LAK on r²SCAN geometries run on low-density non-crystalline InGaZnO₄ (mass density 5.53 g/cm³), O atom (bonded to 3 Ga and 1 Zn; 2.51 Å from the defect) at an O vacancy holding one H (charge -1; as H on metal; the missing O was bonded to 1 In, 1 Ga and 2 Zn; nearest metals Zn at 1.9 Å, Ga at 1.9 Å, In at 2.3 Å, Zn at 2.4 Å and Ga at 3.5 Å) (remark: such values missed their lab check; a learned potential made the glass; it may ionize in a larger cell; metals trap two of the electrons, and in HSE06 such forms are almost never as stable as charge +1) finished: C_Q (e²qQ/h) of ¹⁷O = 4.60 MHz